First-principles data

compound & space group & system & functional & remark & result \\
\hline
bare Ir(111) & - & band of the Al-Cl stretch of Cl bonded to Al and Ir (one mode per cell) at the reacting site after the step AlCl3 → AlCl2* + Cl*, 1.0 nm² cell & GGA-PBEsol & not checked against measurements; the product may have lower forms & IR band intensity per simulation cell (electric field along the surface normal) 4.7 km/mol \\
(0001)-oriented SiO₂ in the α-quartz phase with an uncovered, siloxane-bridged surface & - & reaction H2 → H* + H* (dissociative adsorption), 1.44 nm² cell & transition-state theory on RPBE//r2SCAN+rVV10 & r2SCAN+rVV10 missed its lab check on barriers; another bond may react more easily; may be largely strain & decadic logarithm of the rate of passage over the barrier (s⁻¹ per empty site) starting from gas at 1 Torr and 100 °C -44.5; decadic logarithm of the rate of passage over the barrier (s⁻¹ per empty site) starting from gas at 1 Torr and 200 °C -34.2; decadic logarithm of the rate of passage over the barrier (s⁻¹ per empty site) starting from gas at 1 Torr and 300 °C -27.6; decadic logarithm of the rate of passage over the barrier (s⁻¹ per empty site) starting from gas at 1 Torr and 400 °C -22.9 \\
unsupported 6-cation-layer Hf₀.₅Zr₀.₅O₂ (001) slab cleaved from the monoclinic P21/c phase & - & Hf and Zr in alternate planes, 2×1 cell, bare, doped with 2 La for Hf and 1 O vacancy per 53 Å² cell, dopants in the second cation layer at the face with the lower vacuum level before doping & one-shot HSE06 on r2SCAN+rVV10 orbitals and geometries & the same calculation in r2SCAN+rVV10 missed its lab check; the doped film is only metastable & relative energy of La at this site vs. the film center (negative if more stable here) 0.083 eV per La \\
5-atom titanium nucleus on the surface of monolayer MoTe₂ & - & lowest form found, unreacted with the surface & rev-vdW-DF2 & the same calculation in r2SCAN+rVV10 missed its lab check & Eb/n relative to isolated adatoms (positive = attractive) 1.47 eV; formation energy per metal atom (reference: bulk metal) 1.90 eV; per-atom atomisation energy of the adsorbed cluster into gas-phase atoms, leaving the clean slab 3.49 eV; E_3 + E_2 − EN (adsorbed clusters, N the total number of atoms) 2.66 eV \\
GaP & F-43m & Ni on Ga's site at the P core of the Lomer edge dislocation, Burgers vector 1/2⟨110⟩, line along ⟨110⟩, glide plane (001), core structure: 5/7 ring, one defect per 15.4 Å of line & HSE06 on r2SCAN geometries & the same calculation in r2SCAN missed its lab check in Si; may be much too strong, as the cell's other dislocations add to the shear; includes the potential of a charged line, which depends on the cell; the crystal between the cell's cores is strongly sheared & defect–dislocation binding energy at EF = EV + 0.37 eV, positive for attraction 0.86 eV; defect–dislocation binding energy at EF = EV + 1.59 eV, positive for attraction 1.32 eV \\
gaseous Hf(NH2)(NMe2) & - & name: amido(dimethylamido)hafnium & binary-encounter-Bethe (BEB) theory on G0W0 levels//ωB97X-D3(BJ) & not checked against measurements & total electron-impact ionization cross section at the peak 18.0 Å²; electron energy E_max at peak ionization cross section 64 eV \\
amorphous InGaZnO_x (In/Ga/Zn molar ratio 10/1/1) & - & O atom (bonded to 2 In and 1 Zn; 2.89 Å from the defect) at an O vacancy with one H 2.6 Å away (charge -1; as H on metal; the missing O was bonded to 3 In; the metals nearest to the vacant site are In at 1.9 Å, In at 2.2 Å, In at 2.3 Å, In at 2.9 Å and Zn at 3.2 Å) & LAK on r2SCAN geometries & such values missed their lab check; a learned potential made the glass; it may ionize in a larger cell; metals trap two of the electrons, and in HSE06 such forms are almost never as stable as charge +1 & oxygen-17 quadrupolar coupling C_Q 4.47 MHz \\
reaction Al(CH3CH(CH2)CH3)(Cp)* → Al(CH3CH(CH2)CH3)* + (Cp)* on Al/Cu-terminated η2-CuAl(001) (axes b < c < a) & - & - & harmonic transition-state theory on optB88-vdW//rev-vdW-DF2 & the same calculation in rev-vdW-DF2 missed its lab check on barriers & log10 of the rate constant of the forward reaction in s⁻¹ at 200 °C 12.0; log10 of the rate constant of the forward reaction in s⁻¹ at 300 °C 11.8; log10 of the rate constant of the forward reaction in s⁻¹ at 400 °C 11.7; log10 of the reverse rate constant in s⁻¹ at 300 °C, per site at unit coverages 7.6 \\
the aqueous cleavage of the Ge-O bond of GeCl(OH)2-OGeH3 (a cluster model of GeO2) by H3PO4 & - & 3 further explicit waters, etchant at 1 mol/L, associative path & LC-ωPBE-D3(BJ)/SMD//B3LYP-D4 & this method missed its lab check & G_rel of the product complex (25 °C, reference: infinitely separated reactants) 21.0 kJ mol⁻¹ \\
aqueous SiF₃-N(CH₃)SiH₃ + OH⁻ reaction (Si–N cleavage, SiCN cluster model) & - & 3 further explicit waters, etchant at 1 mol/L, associative path & DLPNO-CCSD(T)/CBS//B3LYP-D4 plus ωB97M-V/SMD solvation & this method missed its lab check; the change with temperature is unreliable; ωB97M-V's Si-N barriers are far below those from measured etch rates & decadic logarithm of the Eyring–Polanyi rate per bond in s⁻¹ at 80 °C with etchant at 1 mol dm⁻³ 4.9 \\
the gas-phase protolysis Zr(CH3O)2Cl2 + CH3OH → Zr(CH3O)3Cl + HCl & - & - & ωB97X-D3(BJ) & - & entropy of activation at 298 K with respect to the free reactants (singlet channel, 1 bar standard state) -164.2 J/(mol K); ΔZPVE from the separated reactants to the singlet TS -7.4 kJ mol⁻¹ \\
interstitial hydrogen in amorphous indium hafnium zinc oxide (In:Hf:Zn = 3:1:2) & - & charge -1, with H bonded to Zn at 1.64 Å, In at 1.94 Å, and 2.73 Å from the nearest O & r²SCAN & a learned potential made the glass; this method's wavenumbers just missed their lab check & highest-frequency H vibrational mode (harmonic) 1634 cm-1; Bader atomic charge of H -0.47 e \\